Simulation summary

r2SCAN+D3(BJ) gives RuNO2F6 (Cmmm) (at 1.5 GPa) a min. optical phonon freq. at Γ (imag. as negative) of -29.94 cm⁻¹.